compound & functional & remark & log10 of the thermal desorption rate constant k$_{des}$ in s⁻¹ at 200 °C & log10 of the thermal desorption rate constant k$_{des}$ in s⁻¹ at 300 °C & log10 of the thermal desorption rate constant k$_{des}$ in s⁻¹ at 400 °C \\
\hline
CHCOH adsorbed on the Rh (100) facet & detailed balance with unit sticking on r²SCAN+rVV10//rev-vdW-DF2 & the same calculation in rev-vdW-DF2 missed its lab check on binding energies & -27.6 & -19.7 & -14.1 \\
AlF$_{3}$ on the Al-terminated (110) surface of D0₂₃ ZrAl$_{3}$ & detailed balance with unit sticking on r²SCAN+rVV10//rev-vdW-DF2 & the same calculation in rev-vdW-DF2 missed its lab check on binding energies & -9.8 & -5.2 & -2.0 \\
Al(C$_{2}$H$_{5}$)$_{2}$I adsorbed on Al/Cu-terminated η2-CuAl (001) (b < c < a axis convention) & detailed balance with unit sticking on r²SCAN+rVV10//rev-vdW-DF2 & the same calculation in rev-vdW-DF2 missed its lab check on binding energies & -3.3 & 0.4 & 2.9 \\
RuH$_{2}$(PF$_{3}$)$_{4}$ on the mixed aluminum/ruthenium-terminated RuAl (110) surface & detailed balance with unit sticking on optB88-vdW//rev-vdW-DF2 & the same calculation in rev-vdW-DF2 missed its lab check on binding energies; a pose with a barely broken bond is lower; some starts fell apart, so it may be short-lived & 4.3 & 6.7 & 8.3 \\